tetragonal TlInSe2 (space group I4/mcm), neutral Va(Se), supercell size: 32 atoms, reference: pure elements; PET-MAD-S 1.6 (machine-learned potential); formation energy 2.37 eV
Pt5ZnP (space group P4/mmm), neutral Pt(i), supercell size: 28 atoms, reference: pure elements; PBEsol (remark: doubtful: it includes the strain energy of another functional's geometry); formation energy 2.80 eV
In3Ga3As5Sb (space group P3m1), neutral Va(Ga) (site 1 of 3), supercell size: 36 atoms, reference: pure elements; r²SCAN; formation energy 3.43 eV
AlSb (space group Cmc21), neutral Sb(i), 32-atom supercell at +0.5% equibiaxial strain parallel to (11-20), Al-rich growth conditions; LDA (remark: doubtful: it includes the strain energy of another functional's geometry); formation energy 2.84 eV
TaNbN (space group P3m1), neutral H(i), supercell size: 27 atoms, reference: pure elements; PET-OMat-S (machine-learned potential); formation energy 0.06 eV
Sr2FeCoO6 (space group Fm-3m), neutral Sr vacancy, 40-atom cell, from the pure elements; LDA; formation energy 8.73 eV
ordered AlTe0.5Se0.5 (space group R3m), neutral Se(Te), supercell size: 52 atoms, reference: pure elements; PBE+D3(BJ); formation energy -0.87 eV
HfTaC2 (space group P4/mmm), neutral Hf(Ta), supercell size: 32 atoms, reference: pure elements; r²SCAN; formation energy -1.03 eV